Computed values

rhombohedral Sb2Se3 | r2SCAN meta-GGA | D_calc 5.63 g/cc | E_compound − E_competing phases 25 meV/atom | cohesive energy E_c 2.80 eV/atom [expt.: Sb2Se3 (Pnma): cohesive energy 2.82 eV per atom (heats of formation); Sb2Se3 (orthorhombic, Pnma): density 5.81 g/cm³]
MnTa3N4 (space group P2/c) | r2SCAN meta-GGA | D_calc 12.76 g/cc | E_compound − E_competing phases 155 meV/atom | cohesive energy E_c 6.81 eV/atom | total density of states (TDOS) at E_F 0.22 per eV per atom